Calculated properties

r2SCAN+rVV10 gives PdNiGe2 [Pmc21] (on the lattice of CoNiGe2) a density of states within about 0.2 eV of the Fermi level of 0.254 states/eV per atom.

DFT (r2SCAN) predicts that tetragonal HfZr4Ga [P4/mmm] has an energy of formation of -0.2 eV per atom.

r2SCAN+D3(BJ) predicts that Sn4Se5S [P2/m] has an energy of formation of -0.4 eV per atom.

PBEsol+DMFT gives NiPt5Fe2 [I4/mmm] (-3.6% biaxial strain in the (001) plane) a largest lasting moment of a d shell in the paramagnet of 2.792 μB and a largest instantaneous moment of a d shell of 2.955 μB.